Simulation summary

Q: What does EAM (force field) give for Au1 Ni1 Pd4 in P4/mmm, no. 123?
A: The shear modulus (VRH average) is 43.18 GPa, the VRH Young's modulus is 119.7 GPa, the elastic stiffness constant C11 is 244.7 GPa, the elastic stiffness constant C12 is 122.3 GPa, the elastic stiffness constant C13 is 159.6 GPa and the elastic stiffness constant C33 is 197.7 GPa.

Task: estimate the DFT (PBEsol) result for Br1 Cl4 Fr2 Na3 in Cm, no. 8.
Answer: shear modulus (VRH average) 8.39 GPa, VRH Young's modulus 21.78 GPa, highest phonon frequency at q = 0 for the cell used in the calculation 201.4 1/cm, formation energy referenced to the C2/m phases of Fr2Na3Br5 and Fr2Na3Cl5 3.181 meV atom⁻¹, Poisson's ratio (Hill) 0.299 and aggregate compressional wave velocity VP 2.729 km/s

Q: What does DFT (PBEsol) give for Cs2 S1 Se3 Sn2 Sr1 in Cm, no. 8?
A: The shear modulus (VRH average) is 10.97 GPa, the VRH Young's modulus is 28.34 GPa, the highest phonon frequency at q = 0 for the cell used in the calculation is 228.2 1/cm, the formation energy referenced to the C2/m phases of Cs2SrSn2Se4 and Cs2SrSn2S4 is 3.540 meV atom⁻¹, the Poisson's ratio (Hill) is 0.291 and the aggregate compressional wave velocity VP is 2.795 km/s.

Q: What does DFT (PBEsol) give for Se2 Sn1 Sr1 in P4/mmm, no. 123?
A: The shear modulus (VRH average) is 26.03 GPa, the VRH Young's modulus is 66.53 GPa, the highest phonon frequency at q = 0 for the cell used in the calculation is 169.4 1/cm, the Poisson's ratio (Hill) is 0.278, the aggregate compressional wave velocity VP is 3.970 km/s and the transverse wave speed cT in a polycrystalline solid is 2.201 km/s.

Q: What does SevenNet-0 (machine-learned potential) give for C1 N2 Nb1 Ti2 in Amm2, no. 38 (remark: doubtful: the cell is unstable against strain in DFT)?
A: The shear modulus (VRH average) is 116.3 GPa, the VRH Young's modulus is 304.4 GPa, the Poisson's ratio (Hill) is 0.308, the aggregate compressional wave velocity VP is 8.370 km/s, the transverse wave speed cT in a polycrystalline solid is 4.406 km/s and the elastic Debye temperature θD is 668.5 K.

Q: What does PET-MAD-S 1.6 (machine-learned potential) give for Ba1 In2 Se2 Te2 in Cccm, no. 66?
A: The shear modulus (VRH average) is 11.44 GPa, the VRH Young's modulus is 29.45 GPa, the highest phonon frequency at q = 0 for the cell used in the calculation is 222.0 1/cm, the Poisson's ratio (Hill) is 0.287, the aggregate compressional wave velocity VP is 2.717 km/s and the transverse wave speed cT in a polycrystalline solid is 1.485 km/s.

Q: What does PET-OMAD-S (machine-learned potential) give for Ag1 Cu1 Se4 Si1 Zn1 in I-4, no. 82?
A: The shear modulus (VRH average) is 22.91 GPa, the VRH Young's modulus is 61.63 GPa, the elastic stiffness constant C11 is 84.33 GPa, the elastic stiffness constant C12 is 55.47 GPa, the elastic stiffness constant C13 is 56.99 GPa and the elastic stiffness constant C33 is 88.33 GPa.

Task: estimate the PET-OMAD-S (machine-learned potential) result for Al1 Sn1 Zr6 in P-6m2, no. 187.
Answer: shear modulus (VRH average) 39.54 GPa, VRH Young's modulus 104.9 GPa, elastic stiffness constant C11 146.8 GPa, elastic stiffness constant C12 90.39 GPa, elastic stiffness constant C13 63.76 GPa and elastic stiffness constant C33 178.3 GPa

Task: estimate the PET-OMat-S (machine-learned potential) result for Be1 Ge1 Sb2 in I-42d, no. 122.
Answer: shear modulus (VRH average) 32.85 GPa, VRH Young's modulus 81.39 GPa, elastic stiffness constant C11 82.63 GPa, elastic stiffness constant C12 38.49 GPa, elastic stiffness constant C13 35.40 GPa and elastic stiffness constant C33 83.68 GPa

Task: estimate the MACE-MPA-0 (machine-learned potential) result for Al3 As3 In4 Sb4 in R3m, no. 160.
Answer: shear modulus (VRH average) 19.43 GPa, VRH Young's modulus 51.13 GPa, elastic stiffness constant C11 75.54 GPa, elastic stiffness constant C12 31.16 GPa, elastic stiffness constant C13 28.61 GPa and elastic stiffness constant C33 89.52 GPa

Task: estimate the PET-MAD-S 1.6 (machine-learned potential) result for Al2 Ca1 Mg2 N4 in Cm, no. 8.
Answer: shear modulus (VRH average) 78.56 GPa, VRH Young's modulus 196.6 GPa, Poisson's ratio (Hill) 0.251, aggregate compressional wave velocity VP 8.785 km/s, transverse wave speed cT in a polycrystalline solid 5.064 km/s and elastic Debye temperature θD 731.9 K

Task: estimate the PET-OMat-S (machine-learned potential) result for WMoSi2 in P21/m.
Answer: shear modulus (VRH average) 123.2 GPa, VRH Young's modulus 312.3 GPa, Poisson's ratio (Hill) 0.268, aggregate compressional wave velocity VP 6.298 km/s, transverse wave speed cT in a polycrystalline solid 3.548 km/s and elastic Debye temperature θD 484.7 K